Crystal	Space group	Case	Method	Remark	Result
Ag3NbS4	P-43m	interstitial S	r2SCAN+rVV10 with HSE06 band edges	further charges may be stable	number of unpaired electrons (q = 0) 0.00; number of unpaired electrons (q = -1) 1
C6H12O2	P-1	Cl on O's site, site 2i at 0.37 0.2 0.49	r2SCAN+rVV10 with HSE06 band edges	-	number of unpaired electrons (q = +1) 0.00; number of unpaired electrons (q = 0) 1; number of unpaired electrons (q = -1) 0.00
rutile TiO2	P42/mnm	O vacancy	r2SCAN with HSE06 band edges	further charges may be stable	number of unpaired electrons (q = +2) 0.00; number of unpaired electrons (q = +1) 1
C-type Lu2Si2O7	-	oxygen self-interstitial	r2SCAN with HSE06 band edges	further charges may be stable	number of unpaired electrons (q = +2) 0.00; number of unpaired electrons (q = +1) 1; number of unpaired electrons (q = 0) 0.00; number of unpaired electrons (q = -2) 0.00
CsNbB2O6	Pmn21	Cs vacancy	r2SCAN with HSE06 band edges	further charges may be stable	number of unpaired electrons (q = 0) 1; number of unpaired electrons (q = -1) 0.00
orthorhombic SrBiO2Br	#63	nitrogen substituting for oxygen	r2SCAN with HSE06 band edges	-	number of unpaired electrons (q = +3) 2; number of unpaired electrons (q = +2) 1; number of unpaired electrons (q = +1) 0.00; number of unpaired electrons (q = 0) 1; number of unpaired electrons (q = -1) 0.00
kotoite (Mg3(BO3)2)	-	boron vacancy	r2SCAN with HSE06 band edges	further charges may be stable	number of unpaired electrons (q = +2) 1; number of unpaired electrons (q = +1) 0.00; number of unpaired electrons (q = -1) 2; number of unpaired electrons (q = -2) 1; number of unpaired electrons (q = -3) 0.00
cerussite (PbCO3)	-	interstitial lithium	r2SCAN with HSE06 band edges	further charges may be stable	number of unpaired electrons (q = +1) 0.00; number of unpaired electrons (q = 0) 1
tetragonal zircon BiVO4	#141	nitrogen substituting for oxygen	r2SCAN with HSE06 band edges	-	number of unpaired electrons (q = +1) 2; number of unpaired electrons (q = 0) 1; number of unpaired electrons (q = -1) 0.00
cubic Mg3ZnO4	#215	fluorine substituting for oxygen	r2SCAN with HSE06 band edges	further charges may be stable	number of unpaired electrons (q = +1) 0.00; number of unpaired electrons (q = 0) 1
monoclinic Ca3Ge2As4	#14	tin substituting for arsenic, 4e Wyckoff site, (x, y, z) = (0.49, 0.2, 0.77)	r2SCAN with HSE06 band edges	-	number of unpaired electrons (q = 0) 1; number of unpaired electrons (q = -1) 0.00
monoclinic Mg3Te2Se	#9	lithium substituting for magnesium, crystallographic site 4a located at 0, 0.07, 0	r2SCAN+rVV10 with HSE06 band edges	further charges may be stable	number of unpaired electrons (q = 0) 1; number of unpaired electrons (q = -1) 0.00